r2SCAN with semicore states run on low-density a-InGaZnO4 (ρ = 4.75 g/cm³), Zn atom (bonded to 4 O at 1.85 to 2.03 Å), melt-quench model no. 7, without defects (remark: such values missed their lab check; a learned potential made the glass) finished: ⁶⁷Zn NQCC (C_Q) = -30.3 MHz